Simulation summary

Si, C in an interstitial position, most stable configuration of each charge state
functional: HSE06
formation energy change ΔE_form of the defect in charge state 0 for a -1.5% hydrostatic change in cell volume: 72 meV
formation energy change ΔE_form of the defect in charge state 0 for a +1.5% hydrostatic change in cell volume: -71 meV
ΔE_f at -2% biaxial strain in the (001) plane, lowest-energy defect orientation, q = 0: -252 meV
ΔE_f at +2% biaxial strain in the (001) plane, lowest-energy defect orientation, q = 0: -362 meV
formation enthalpy change of the defect in charge state 0 with uniaxial loading along [110] to -1% strain, preferred orientation: -107 meV
formation enthalpy change of the defect in charge state 0 with uniaxial loading along [110] to +1% strain, preferred orientation: -78 meV

GaN, Al-F pair (Al_{Ga}–F_{N}), most stable configuration of each charge state
functional: HSE06
remark: not checked against measurements
formation energy change ΔE_form at the VBM for defect charge +2 and a -1.5% hydrostatic change in cell volume: 100 meV
formation energy change ΔE_form at the VBM for defect charge +2 and a +1.5% hydrostatic change in cell volume: -102 meV
strain-induced shift in formation energy under -2% in-plane biaxial strain on (001), q = +2, E_F = E_VBM: 327 meV
strain-induced shift in formation energy under +2% in-plane biaxial strain on (001), q = +2, E_F = E_VBM: -93 meV
ΔE_form (-1% strain, uniaxial stress ∥ [100], q = +2, E_F at VBM, most stable orientation): 129 meV
ΔE_form (+1% strain, uniaxial stress ∥ [100], q = +2, E_F at VBM, most stable orientation): 9 meV

β-Ga2O3 in C2/m, No. 12, Re atom occupying a Ga lattice site, most stable configuration of each charge state
functional: HSE06
remark: the supercell may bias an open shell's anisotropy; not checked against measurements
formation energy change ΔE_form at the VBM for defect charge +1 and a -1.5% hydrostatic change in cell volume: 81 meV
formation energy change ΔE_form at the VBM for defect charge +1 and a +1.5% hydrostatic change in cell volume: -78 meV
strain-induced shift in formation energy under -2% in-plane biaxial strain on (001), q = +1, E_F = E_VBM: 153 meV
strain-induced shift in formation energy under +2% in-plane biaxial strain on (001), q = +1, E_F = E_VBM: -61 meV
ΔE^f (q = +1, E_F = E_v, σ ∥ [100], ε = -1%): 8 meV
ΔE^f (q = +1, E_F = E_v, σ ∥ [100], ε = +1%): -6 meV

theta-Al2O3 in C2/m, F on O's site next to a vacancy of Al, in its lowest form at each charge
functional: HSE06
remark: the supercell may bias an open shell's anisotropy; not checked against measurements
formation energy change ΔE_form at the VBM for defect charge -1 and a -1.5% hydrostatic change in cell volume: -68 meV
formation energy change ΔE_form at the VBM for defect charge -1 and a +1.5% hydrostatic change in cell volume: 54 meV
strain-induced shift in formation energy under -2% in-plane biaxial strain on (001), q = -1, E_F = E_VBM: -375 meV
strain-induced shift in formation energy under +2% in-plane biaxial strain on (001), q = -1, E_F = E_VBM: 354 meV
ΔE^f (q = -1, E_F = E_v, σ ∥ [100], ε = -1%): -4 meV
ΔE^f (q = -1, E_F = E_v, σ ∥ [100], ε = +1%): 8 meV

monoclinic HfO2 in P21/c, No. 14, Mg-N pair (Mg_{Hf}–N_{O}), most stable configuration of each charge state
functional: HSE06
remark: not checked against measurements
formation energy change ΔE_form at the VBM for defect charge +1 and a -1.5% hydrostatic change in cell volume: 53 meV
formation energy change ΔE_form at the VBM for defect charge +1 and a +1.5% hydrostatic change in cell volume: -60 meV
strain-induced shift in formation energy under +2% in-plane biaxial strain on (001), q = +1, E_F = E_VBM: -317 meV
ΔE^f (q = +1, E_F = E_v, σ ∥ [100], ε = -1%): 76 meV
ΔE^f (q = +1, E_F = E_v, σ ∥ [100], ε = +1%): -85 meV

4H-SiC in P63mc, No. 186, B-F pair (B_{Si}–F_{C}), most stable configuration of each charge state
functional: HSE06
remark: not checked against measurements
formation energy change ΔE_form at the VBM for defect charge +2 and a -1.5% hydrostatic change in cell volume: -54 meV
formation energy change ΔE_form at the VBM for defect charge +2 and a +1.5% hydrostatic change in cell volume: 47 meV
strain-induced shift in formation energy under -2% in-plane biaxial strain on (001), q = +2, E_F = E_VBM: 33 meV
ΔE_form (-1% strain, uniaxial stress ∥ [100], q = +2, E_F at VBM, most stable orientation): 42 meV
ΔE_form (+1% strain, uniaxial stress ∥ [100], q = +2, E_F at VBM, most stable orientation): 47 meV

AlN, Zr-H pair (Zr_{Al}–H_{i}), most stable configuration of each charge state
functional: HSE06
remark: the pair may not be bound; not checked against measurements
formation energy change ΔE_form at the VBM for defect charge +2 and a -1.5% hydrostatic change in cell volume: 211 meV
formation energy change ΔE_form at the VBM for defect charge +2 and a +1.5% hydrostatic change in cell volume: -205 meV
strain-induced shift in formation energy under -2% in-plane biaxial strain on (001), q = +2, E_F = E_VBM: 166 meV
strain-induced shift in formation energy under +2% in-plane biaxial strain on (001), q = +2, E_F = E_VBM: -166 meV
ΔE_form (-1% strain, uniaxial stress ∥ [100], q = +2, E_F at VBM, most stable orientation): 17 meV
ΔE_form (+1% strain, uniaxial stress ∥ [100], q = +2, E_F at VBM, most stable orientation): -30 meV

fluorite-type NiSi2, Mn atom occupying a Ni lattice site
functional: PBEsol
remark: not checked against measurements
formation energy relative to the unstrained crystal at -1.5% hydrostatic volume strain: -73 meV
formation energy relative to the unstrained crystal at +1.5% hydrostatic volume strain: 71 meV
change in defect formation energy at -2% biaxial strain in the (001) plane: -13 meV
change in defect formation energy at +2% biaxial strain in the (001) plane: 90 meV
strain-induced shift in formation energy, uniaxial stress along [100], ε = -1%: -3 meV
strain-induced shift in formation energy, uniaxial stress along [100], ε = +1%: 13 meV

hexagonal La2O3 in P-3m1, C on La's site, in its lowest form at each charge
functional: HSE06
remark: the same atoms are lower as another defect; the supercell may bias an open shell's anisotropy; not checked against measurements
formation energy change ΔE_form at the VBM for defect charge -3 and a -1.5% hydrostatic change in cell volume: 249 meV
formation energy change ΔE_form at the VBM for defect charge -3 and a +1.5% hydrostatic change in cell volume: -274 meV
strain-induced shift in formation energy under -2% in-plane biaxial strain on (001), q = -3, E_F = E_VBM: 200 meV
strain-induced shift in formation energy under +2% in-plane biaxial strain on (001), q = -3, E_F = E_VBM: -712 meV
ΔE_form (-1% strain, uniaxial stress ∥ [100], q = -3, E_F at VBM, most stable orientation): -106 meV
ΔE_form (+1% strain, uniaxial stress ∥ [100], q = -3, E_F at VBM, most stable orientation): -137 meV

α-quartz SiO2, O-site vacancy, most stable configuration of each charge state
functional: HSE06
remark: not checked against measurements
formation energy change ΔE_form of the defect in charge state 0 for a -1.5% hydrostatic change in cell volume: -34 meV
formation energy change ΔE_form of the defect in charge state 0 for a +1.5% hydrostatic change in cell volume: 36 meV
formation energy at -2% (001) biaxial strain relative to the unstrained crystal, q = 0: -74 meV
formation energy at +2% (001) biaxial strain relative to the unstrained crystal, q = 0: 87 meV
formation enthalpy change of the defect in charge state 0 with uniaxial loading along [100] to -1% strain, preferred orientation: -47 meV
formation enthalpy change of the defect in charge state 0 with uniaxial loading along [100] to +1% strain, preferred orientation: 2 meV

GaP, W atom occupying a Ga lattice site, most stable configuration of each charge state
functional: HSE06
remark: not checked against measurements
formation energy change ΔE_form of the defect in charge state 0 for a -1.5% hydrostatic change in cell volume: 20 meV
formation energy change ΔE_form of the defect in charge state 0 for a +1.5% hydrostatic change in cell volume: -18 meV
ΔE_f at -2% biaxial strain in the (001) plane, lowest-energy defect orientation, q = 0: -16 meV
ΔE_f at +2% biaxial strain in the (001) plane, lowest-energy defect orientation, q = 0: -63 meV
formation enthalpy change of the defect in charge state 0 with uniaxial loading along [110] to -1% strain, preferred orientation: -3 meV
formation enthalpy change of the defect in charge state 0 with uniaxial loading along [110] to +1% strain, preferred orientation: -14 meV

ordered Hf0.5Zr0.5O2 in Pc, No. 7, La-H pair (La_{Hf}–H_{i}), atomically ordered alloy, global-minimum geometry for each charge state q
functional: HSE06
remark: not checked against measurements
formation energy change ΔE_form of the defect in charge state 0 for a -1.5% hydrostatic change in cell volume: 309 meV
formation energy change ΔE_form of the defect in charge state 0 for a +1.5% hydrostatic change in cell volume: -302 meV
formation energy at -2% (001) biaxial strain relative to the unstrained crystal, q = 0: 576 meV
formation energy at +2% (001) biaxial strain relative to the unstrained crystal, q = 0: -528 meV
formation energy change ΔE_form of the defect in charge state 0 (uniaxial stress ∥ [100], -1% strain): 90 meV
formation energy change ΔE_form of the defect in charge state 0 (uniaxial stress ∥ [100], +1% strain): -85 meV